Calculated properties

Q: What does DFT (r2SCAN) give for orthorhombic InS₅Sr₂Tb in Cmc2₁?
A: The electron mass (along a) is 0.25 m_e, the electron mass (along c) is 0.41 m_e and the electron mass (along b) is 1.2 m_e.

Q: What does DFT (r2SCAN) give for triclinic BaMnS₄Y in P-1?
A: The electron mass (at 2° from the normal to the bc plane) is 0.69 m_e, the electron mass (at 7° from b) is 4.8 m_e and the electron mass (at 7° from the normal to the ab plane) is 12 m_e.

Task: estimate the r2SCAN+U result for YbMnO3 in P63cm.
Answer: electron mass (along c) 12 m_e

Q: What does DFT (r2SCAN) give for trigonal F₉Li₂Rb₃Rh in P-3m1?
A: The electron mass (in the ab plane) is 17 m_e.

Task: estimate the DFT (r2SCAN) result for rhombohedral F₆PbPu in R-3m.
Answer: electron mass (in the ab plane) 16 m_e and electron mass (along c) 22 m_e

Q: What does r2SCAN+rVV10 give for trigonal Br₆CsHgTl in P312?
A: The electron mass (in the ab plane) is 1.1 m_e and the electron mass (along c) is 1.0 m_e.

Q: What does r2SCAN+rVV10 give for YSbBr6 in C2?
A: The electron mass (at 3° from [101]) is 0.75 m_e, the electron mass (along b) is 3.5 m_e and the electron mass (along [10−1]) is 4.7 m_e.

Q: What does r2SCAN+rVV10 give for triclinic C₈H₁₁NO₇ in P-1?
A: The electron mass (at 4° from [111]) is 1.8 m_e, the electron mass (at 5° from a) is 5.0 m_e and the electron mass (at 4° from [01−1]) is 20 m_e.

Q: What does r2SCAN+rVV10 give for orthorhombic BaCuScSe₂Te in Cmcm?
A: The electron mass (along a) is 0.39 m_e, the electron mass (along c) is 1.3 m_e and the electron mass (along b) is 1.7 m_e.

Task: estimate the DFT (r2SCAN) result for rhombohedral La₂N₆P₂Ti in R-3m.
Answer: electron mass (in the ab plane) 0.94 m_e and electron mass (along c) 2.9 m_e

Q: What does r2SCAN+rVV10 give for tetragonal CeKSe₄ in P4/nbm?
A: The electron mass (in the ab plane) is 0.74 m_e and the electron mass (along c) is 16 m_e.

Task: estimate the r2SCAN+rVV10 result for triclinic AlInSe₂Te₂Zn in P1.
Answer: electron mass (at 10° from [1−11]) 0.22 m_e, electron mass (at 8° from a) 0.26 m_e and electron mass (at 19° from [011]) 0.37 m_e

Task: estimate the r2SCAN+rVV10 result for orthorhombic RbS₃SnTl in Cmcm.
Answer: electron mass (along a) 0.23 m_e, electron mass (along c) 2.3 m_e and electron mass (along b) 2.6 m_e

Q: What does DFT (r2SCAN) give for monoclinic BaI₅NbO₁₆ in Cc?
A: The electron mass (along [101]) is 2.2 m_e and the electron mass (along b) is 6.8 m_e.

Q: What does r2SCAN+rVV10 give for SrZn2Cl6 in C2/c?
A: The electron mass (at 18° from [101]) is 0.42 m_e, the electron mass (at 19° from [10−1]) is 0.50 m_e and the electron mass (along b) is 0.51 m_e.

Task: estimate the r2SCAN+U result for CsU2O6 in Imma.
Answer: electron mass (along b) 11 m_e